Computed values

[HISS] α-aluminum(III) oxide [R-3c, No. 167], Ta_i, μ_tot(q = +4) = 1 μB, μ_tot(q = +3) = 0 μB (remark: the same atoms are lower as another defect; an unsure charge correction; this method missed its lab check): (4+/3+) thermodynamic transition level above the valence band edge = 4.36 eV, (4+/3+) thermodynamic transition level below the conduction band edge = 5.09 eV